Calculated properties

[r2SCAN meta-GGA] L1₀-ordered AgAu: average Bader volume per Ag atom = 15.8 Å³, average Bader volume per Au atom = 19.0 Å³